Simulation summary

According to r2SCAN+rVV10, GaN (wurtzite), Sr content 25% and Ge content 25% of cation sites (stress-free, one quasi-random Ga24Sr12Ge12N48 cell) (remark: not checked against measurements; the gap is narrow, which makes responses unsure) has a thickness-extensional coupling factor squared, k_t² of 2.6 %.